the Co-Pb compound CoPb in P6_3/mmc was studied in r²SCAN, where its volume per atom equals 19 A^3/atom.

Within r2SCAN+rVV10, Be3Bi2P4 in P21212 is found to have a formation energy per atom of -0.2 eV atom⁻¹.

NbTiLaCaO6 in Cc was studied in r²SCAN, where its volumetric mass density equals 5.60 g/cm^3, its formation energy ΔE_cp relative to the most competing phases equals 78 meV atom⁻¹, its energy of cohesion equals 6.70 eV atom⁻¹ and its DOS(E_F) equals 0.31 per eV per atom.

molybdenum oxide (Mo2O3) in Pbcn was studied in r2SCANh, where its formation energy per atom equals -1.8 eV atom⁻¹.

TiW2O7 in P-1 was studied in r2SCAN+U+rVV10, where its calculated E_gap equals 0.2 eV.

the V-Pt-Al compound VPt2Al3 in P4/mmm was studied in r²SCAN, where its formation energy per atom equals -0.7 eV atom⁻¹.

Within r²SCAN, the (10-14) surface of MgB2N2 in R-3m is found to have an ionization energy of 2.3 eV.

Within r2SCAN+rVV10, zinc indium telluride (ZnInTe) in Pc is found to have a formation energy per atom of -0.3 eV atom⁻¹.

Within r2SCAN+rVV10, copper aluminum phosphide (Cu4AlP2) in P3m1 is found to have a volume per atom of 15 A^3/atom.

hafnium niobium carbide (HfNb2C3) in C2/m (no spin) was studied in r²SCAN, where its bulk elastic modulus equals 291 GPa.

TiNb3VTe2Se6 in P63/mmc was studied in PBEsol, where its bulk elastic modulus equals 80 GPa.

Ba2ZrO3 in Immm was studied in r²SCAN, where its formation energy per atom equals -2.9 eV atom⁻¹.

Within the RPA on formation and cohesion (on r2SCAN's orbitals), strontium manganese oxide (SrMnO4) in I4_1/a (remark: from α-Mn) is found to have a compound formation energy from RPA total energies of -2.05 eV atom⁻¹.

Within r²SCAN, delta-NbN is found to have a formation energy per atom of -1.1 eV atom⁻¹. As measured, NbN (phase not stated) has a formation enthalpy of -59 kcal/mol (298 K).

Fe2TiO5 in Cmcm was studied in a test of r2SCAN+U's magnetic order (no splitting calculated) (remark: not an altermagnet), where its HSE06 mean altermagnetic band splitting equals 0.000 eV.

Within r²SCAN, LiAg2F6 in Pc is found to have an elastic shear modulus of 18 GPa and an E of 50 GPa.